Computed values

Formula & Symmetry & Theory & Result \\
\hline
Au5Sn & P-1 & r2SCAN meta-GGA & electrons per atom (filled shells, Au 5d) 9.7; band centre from the Fermi level (filled shells, Au 5d) -4.53 eV; electrons per atom (filled shells, Sn 5s) 1.7; band centre from the Fermi level (filled shells, Sn 5s) -7.38 eV; electrons per atom (filled shells, Sn 5p) 2.8; band centre from the Fermi level (filled shells, Sn 5p) -4.37 eV \\
Sc$_{4}$InN$_{2}$S & P-6m2, hexagonal & r2SCAN meta-GGA & interband ε2 (3 eV) 8.3; interband ε2 (5 eV) 7.1 \\
Au$_{3}$GaSn$_{2}$ & I4/mmm, tetragonal & r2SCAN meta-GGA & absorption of a small sphere in water (400 to 700 nm) 6.8 μm²/μm³; absorption of a small sphere in water (700 to 1350 nm) 1.9 μm²/μm³ \\
RbMnAsO & Pmc2$_{1}$, orthorhombic & r2SCAN shifted to the HSE06 gap & onset of direct absorption at 10 per μm 0.70 eV; efficiency of an ideal solar cell 0.5 μm thick by direct absorption 20.5 % \\
RbAcCuO$_{3}$ & C2/m, monoclinic & HSE06 hybrid DFT & sizes of the largest moments within atomic spheres (Cu) 0.63 μB \\
Sc$_{8}$GaS$_{4}$ & I4/m, tetragonal & r2SCAN meta-GGA & elastic constant (C11) 139 GPa; elastic constant (C12) 51.9 GPa; elastic constant (C13) 51.8 GPa; elastic constant (C33) 161 GPa; elastic constant (C44) 54.8 GPa; elastic constant (C66) 38.5 GPa \\
Cs$_{2}$Sn(PO$_{4}$)$_{2}$ & P-3, trigonal & r2SCAN meta-GGA & energy of formation -2.34 eV per atom \\
DyCuAs$_{2}$ & P4/nmm, tetragonal & r2SCAN meta-GGA & reflectance (450 nm) 40 %; reflectance (550 nm) 43 %; reflectance (633 nm) 48 %; reflectance (650 nm) 49 % \\
La$_{2}$Zn$_{17}$ & R-3m, rhombohedral & r2SCAN meta-GGA & reflectance (450 nm) 70 %; reflectance (550 nm) 68 %; reflectance (633 nm) 65 %; reflectance (650 nm) 64 % \\
La$_{2}$SnBi$_{6}$ & C2/m, monoclinic & r2SCAN+rVV10 & electrons per atom (filled shells, Sn 5p) 2.3; band centre from the Fermi level (filled shells, Sn 5p) -2.51 eV; electrons per atom (filled shells, Bi 6s) 1.8; band centre from the Fermi level (filled shells, Bi 6s) -10.71 eV; electrons per atom (filled shells, Bi 6p) 3.2; band centre from the Fermi level (filled shells, Bi 6p) -2.40 eV \\
Nb6CoAs2 & P-62m & r2SCAN meta-GGA & quadrupole coupling size (As) 10.7 MHz; highest NQR line (As) 5.34 MHz \\
Ti2Zn2Ga & Cmmm & r2SCAN meta-GGA & unscreened plasma energy of free electrons 4.55 eV; least unscreened plasma energy over polarisations 3.82 eV; lowest plasmon 14.88 eV; plasmonic quality −ε1/ε2 at 633 nm 0.24; sunlight absorbed by an opaque piece 39 %; daylight through a 10 nm film 28 % \\